r2SCAN+rVV10 gives a regular Si-O bond near the interface of SiO2 on Si0.75Ge0.25(001) strained to Si (0.6 Å into the Si0.75Ge0.25 from interface 1, total charge 0, reaction: Si-O + H2O → Si-OH + H-O) (remark: one path at one site in one model; the products have a lower arrangement; not checked against measurements) a final-state energy on the reaction path, measured from the unreacted neutral site and isolated H2O of 1.14 eV.
HSE06 predicts that an O vacancy near the interface of orthorhombic Hf0.5Zr0.5O2(100) on amorphous SiO2 (5.0 Å into the amorphous SiO2 from interface 1, total charge 0, reaction: Si-Si + H2O → Si-OH + H-Si) (remark: one path at one site in one model; may include a change elsewhere in the stack; the products have a lower arrangement; not checked against measurements) has a final-state energy on the reaction path, measured from the unreacted neutral site and isolated H2O of -1.23 eV.
r2SCAN gives a regular Si-O bond near the interface of SiO2 on Si(001) (0.7 Å into the amorphous SiO2 from interface 1, total charge 0, reaction: among the atoms of Si-O + H2O, a step that breaks O-H and forms Si-O and O-H) (remark: one path at one site in one model; not checked against measurements) a final-state energy on the reaction path, measured from the unreacted neutral site and isolated H2O of 0.94 eV.
HISS gives regular Zr-O bond near the a-ZrO2/a-SiO2 interface (2.1 Å into the amorphous ZrO2 from interface 1, total charge 0, reaction: Zr-O + H2O → Zr-OH + H-O) (remark: one path at one site in one model; the bonds that change differ from those named; an end point may not be fully relaxed; may include a change elsewhere in the stack; the path dips below its end; not checked against measurements) a final-state energy on the reaction path, measured from the unreacted neutral site and isolated H2O of 1.15 eV.
r2SCAN gives regular Zn-O bond near the a-Al2O3/a-InGaZn4O7 interface (0.1 Å into the amorphous InGaZn4O7 from interface 2, total charge 0, reaction: Zn-O + H2O → Zn-OH + H-O) (remark: one path at one site in one model; the bonds that change differ from those named; an end point may not be fully relaxed; the path dips below its end; not checked against measurements) a final-state energy on the reaction path, measured from the unreacted neutral site and isolated H2O of 0.61 eV.
HISS gives a regular Si-O bond near the interface of HfO2/SiO2 on Si0.75Ge0.25(001) strained to Si (0.5 Å into the amorphous SiO2 from interface 1, the upper (001) face of Si0.75Ge0.25 against SiO2, total charge 0, reaction: Si-O + H2O → Si-OH + H-O) (remark: one path at one site in one model; may include a change elsewhere in the stack; the end differs between HSE06 and r2SCAN; not checked against measurements) a final-state energy on the reaction path, measured from the unreacted neutral site and isolated H2O of 0.04 eV.
HISS gives regular Si-O bond near the a-SiO2/a-InGaZnO4 interface (0.1 Å into the amorphous InGaZnO4 from interface 2, total charge 0, reaction: Si-O + H2O → Si-OH + H-O) (remark: one path at one site in one model; the products have a lower arrangement; not checked against measurements) a final-state energy on the reaction path, measured from the unreacted neutral site and isolated H2O of 0.78 eV.